CCSD(T)//ωB97X-D3(BJ) run on cleavage of the ScCl2–H bond in gas-phase ScHCl2 (remark: not checked against measurements) finished: BDE at 0 K = 3.27 eV
PBE0-D3(BJ)//ωB97X-D3(BJ) run on gas-phase dissociation InMe(SiMe3) → InMe + SiMe3 (remark: not checked against measurements) finished: BDE at 0 K = 1.11 eV
ωB97M-V//ωB97X-D3(BJ) run on cleavage of the SiHCl–Br bond in gas-phase SiHClBr (remark: not checked against measurements) finished: BDE at 0 K = 2.47 eV
PBE0-D3(BJ)//ωB97X-D3(BJ) run on gas-phase dissociation GeCl4(NHMe2) → GeCl4 + HNMe2 (remark: not checked against measurements) finished: BDE at 0 K = 0.34 eV
B2GP-PLYP-D3(BJ)//ωB97X-D3(BJ) run on gas-phase dissociation Si(OH)2(OEt) → Si(OH)(OEt) + OH (remark: not checked against measurements) finished: BDE at 0 K = 3.39 eV
B2GP-PLYP-D3(BJ)//ωB97X-D3(BJ) run on cleavage of the AsF–O bond in gas-phase AsOF (remark: not checked against measurements) finished: BDE at 0 K = 5.51 eV
B2GP-PLYP-D3(BJ)//ωB97X-D3(BJ) run on gas-phase dissociation IrCp(CO)(SMe2) → IrCp(SMe2) + CO (remark: not checked against measurements; a ground state's spin is unsure) finished: BDE at 0 K = 3.12 eV
ωB97M-V//ωB97X-D3(BJ) run on the gas-phase dissociation c-C2H4O → C2H3O (SMILES [CH]1CO1) + H, parent molecule: ethylene oxide (remark: not checked against measurements) finished: BDE at 0 K = 4.41 eV
B2GP-PLYP-D3(BJ)//ωB97X-D3(BJ) run on cleavage of the WF2Cl–Cl bond in gas-phase WF2Cl2 (remark: not checked against measurements) finished: BDE at 0 K = 3.76 eV
CCSD(T)//ωB97X-D3(BJ) run on gas-phase dissociation AsMe2(NHMe) → AsMe(NHMe) + CH3 (remark: not checked against measurements) finished: BDE at 0 K = 2.62 eV
B2GP-PLYP-D3(BJ)//ωB97X-D3(BJ) run on gas-phase dissociation GeCp(OH) → Ge(OH) + Cp (remark: not checked against measurements) finished: BDE at 0 K = 2.92 eV
B2GP-PLYP-D3(BJ)//ωB97X-D3(BJ) run on the gas-phase dissociation MoCl3Br → MoCl3 + Br (remark: not checked against measurements) finished: BDE at 0 K = 2.96 eV
ωB97M-V//ωB97X-D3(BJ) run on cleavage of the GaI–Cl bond in gas-phase GaClI (remark: not checked against measurements) finished: BDE at 0 K = 2.16 eV
r2SCAN-D4//ωB97X-D3(BJ) run on the gas-phase dissociation AlH(NEtMe2) → Al(NEtMe2) + H (remark: not checked against measurements) finished: BDE at 0 K = 2.99 eV
ωB97M-V//ωB97X-D3(BJ) run on cleavage of the IrCl–Br bond in gas-phase IrClBr (remark: not checked against measurements; includes a large, rough spin-orbit shift) finished: BDE at 0 K = 3.31 eV
B2GP-PLYP-D3(BJ)//ωB97X-D3(BJ) run on the gas-phase dissociation GeCl3(NC4H8) → GeCl2(NC4H8) + Cl, ligand: pyrrolidino (remark: not checked against measurements) finished: BDE at 0 K = 3.79 eV